First-principles data

With SevenNet-l3i5+D3(BJ) (machine-learned potential), we obtain for ordered Sc0.4In0.2Al0.4N (space group No. 2) a G_VRH of 121.2 GPa, a Young's modulus (Voigt–Reuss–Hill average) of 303.3 GPa, a Poisson's ratio (Hill) of 0.252, a vL (polycrystal) of 8.385 km s⁻¹, a polycrystalline transverse sound velocity of 4.829 km s⁻¹ and a θD^el of 728.9 K.